First-principles data

RPBE on r2SCAN+rVV10 geometries gives a shorted capacitor of wurtzite AlN (0001) between Ti-ended TiN(111) electrodes (8 cation planes thick, rock-salt TiN strained to fit the film, abrupt single-domain model, with 1/3 N removed for each outermost cation at its top interface, polarized away from the top interface) (remark: not checked against measurements; includes any change in the interface's reconstruction) an energy change from the stoichiometric interface (relative to N2 at 0 K, uncorrected) of 3.20 eV per N removed.